DFT results

fluorine grain boundary diffusion in fcc rhodium at the Σ9 (221)[1$\bar{1}$0] symmetric tilt GB by PBEsol (remark: the same calculation in r2SCAN missed its lab check) -> migration energy of the F–vacancy pair on Rh sites along [1$\bar{1}$0] 0.92 eV, migration energy of the F–vacancy pair on Rh sites along [11$\bar{4}$] 1.19 eV, F interstitial migration barrier along [1$\bar{1}$0] 0.09 eV, F interstitial migration barrier along [11$\bar{4}$] 2.50 eV
interfacial diffusion of N at the Cu(111)/Ti(0001) coincidence interface, matched at 4:3 surface cells, rotated by 30°, Ti strained by -0.6% and -0.6% by r2SCAN (remark: this method missed its lab check; an idealized interface; metastable, as the host can rebuild around the defect) -> ΔE$_{sub}$ of N relative to the most stable N state there 0.79 eV